Calculated properties

non-crystalline SiO2 with 4.1 surface OH groups per square nanometer, reaction O-[C3H9Si]* + Mo(NMe2)4 → O-Mo(NMe2)3* + [C3H9Si]NMe2 (Mo(NMe2)4 = tetrakis(dimethylamido)molybdenum) at a full inhibitor layer of (dimethylamino)trimethylsilane (bound by SiMe3(NMe2) + H* → SiC3H9* + C2H7N; 2.8 per nm²), 1.45 nm² cell, gas at 10 Pa by transition-state theory on rev-vdW-DF2//r²SCAN+rVV10 (remark: not checked against measurements; one patch of a glass that a learned potential made; the slab has a lower form; with estimated vibrations) -> lg(k/s⁻¹) for the reaction starting from the adsorbed state, 250 °C -18.4
a-InGaZnO4 model prepared by cooling at 270 K/ps, Ga atom (bonded to 5 O; 3.74 Å from the defect) at an O vacancy holding one H (charge -1; as H on metal; the missing O was bonded to 2 In and 2 Zn; nearest metals Zn at 1.9 Å, In at 2.0 Å, In at 2.5 Å, Zn at 2.8 Å and In at 3.5 Å) by r²SCAN (remark: such values missed their lab check; a learned potential made the glass; metals trap two of the electrons, and in HSE06 such forms are almost never as stable as charge +1; includes a lasting rearrangement of the glass) -> quadrupole interaction constant C_Q of the ⁷¹Ga nucleus -23.9 MHz, asymmetry parameter η of the electric field gradient tensor 0.12